DFT results

r²SCAN run on Cu3BiO6 (Cmmm), neutral V_O finished: vacancy-induced Δμ_tot = -2.29 μ_B